DFT results

[r²SCAN-D4//ωB97X-D3(BJ)] gaseous Y(NH2)2, name: diamidoyttrium (remark: not checked against measurements): vertical ionization potential = 5.48 eV, adiabatic ionization potential = 5.40 eV, vertical electron affinity (VEA) = 0.54 eV, adiabatic electron affinity (AEA) = 0.59 eV, first VDE of the corresponding monoanion = 0.58 eV
[ωB97M-V//ωB97X-D3(BJ)] gaseous Si(SiMe3)F3, name: trifluoro(trimethylsilyl)silane: vertical ionization potential = 10.51 eV, adiabatic ionization potential = 9.46 eV
[B2GP-PLYP-D3(BJ)//ωB97X-D3(BJ)] gaseous TeMe(NCO), name: (isocyanato)(methyl)tellurium (remark: not checked against measurements): vertical ionization potential = 8.24 eV, adiabatic ionization potential = 8.14 eV, vertical electron affinity (VEA) = 0.20 eV, adiabatic electron affinity (AEA) = 1.39 eV, first VDE of the corresponding monoanion = 2.68 eV
[r²SCAN-D4//ωB97X-D3(BJ)] gaseous Si(CF3)Cl2, name: dichloro(trifluoromethyl)silicon (remark: not checked against measurements): vertical ionization potential = 9.33 eV, adiabatic ionization potential = 8.30 eV, vertical electron affinity (VEA) = 1.86 eV, first VDE of the corresponding monoanion = 3.52 eV